Calculated properties

AgScSe2 [R-3m] by r2SCAN+rVV10 -> mass of selenium liberated in step 1 relative to initial sample mass 12.7 %